{"compound": "Ce3ZnN", "space_group": "P4/mmm", "method": "SevenNet-0 (machine-learned potential)", "remark": "doubtful: it relaxed to a cell whose proportions differ from the given one's by over 8%", "bulk modulus [GPa]": 67}
{"compound": "Mn2PbCl6", "space_group": "P-31m", "method": "PET-OMat-S (machine-learned potential)", "bulk modulus [GPa]": 34}
{"compound": "rock-salt NpSb", "method": "PBEsol", "net moment [μB/atom]": 1.96}
{"compound": "Be2BO3H", "space_group": "R-3c", "system": "(0001)-plane biaxial strain: -1.5%", "method": "PBEsol", "volume [Å³/atom]": 9.4}
{"compound": "TiCdK2O4", "space_group": "I-4", "method": "PBEsol", "volume [Å³/atom]": 17.3}
{"compound": "AlGa2N2P", "space_group": "Imm2", "method": "PBEsol", "remark": "without LO-TO splitting", "top optical phonon [cm-1]": 651}
{"compound": "Hf3Te2", "space_group": "I4/mmm", "method": "HSE12", "density of states within about 0.2 eV of the Fermi level [states/eV per atom]": 0.272}
{"compound": "InAl", "space_group": "Pmmn", "method": "r2SCAN", "remark": "doubtful: the k-mesh, or the interpolation on it, may be too coarse", "density of states within about 0.4 eV of the Fermi level [states/eV per atom]": 0.414}
{"compound": "BaGe2", "space_group": "P6/mmm", "method": "RPA@r2SCAN", "energy of formation [eV/atom]": -0.46}
{"compound": "AlIn2P3", "space_group": "C2/m", "system": "(001)-plane biaxial strain: +2.25%", "method": "PET-OMAD-S (machine-learned potential)", "energy relative to the unstrained cell [meV/atom]": 8.226, "mean in-plane stress, positive in tension [GPa]": 2.800}
{"compound": "Al2Sr3Ge2", "space_group": "Immm", "system": "(100)-plane biaxial strain: -0.75%", "method": "r2SCAN", "volume [Å³/atom]": 28.0}
{"compound": "Hg4SSe2Te", "space_group": "R3m", "method": "Stillinger-Weber (force field)", "volume [Å³/atom]": 28.6}
{"compound": "VHf2S4Te2", "space_group": "P3m1", "method": "rev-vdW-DF2", "volume [Å³/atom]": 23.0}
{"compound": "RuMo4Ti5", "space_group": "P4/mmm", "method": "SOGGA", "theoretical band gap [eV]": 0.00}
{"compound": "CmS2", "space_group": "P2_1/m", "system": "-1.6% uniaxial deformation along [001]", "method": "MS1", "net moment [μB/atom]": 0.00}
{"compound": "Pd4AuSc", "space_group": "F-43m", "method": "HSE06", "theoretical band gap [eV]": 0.00}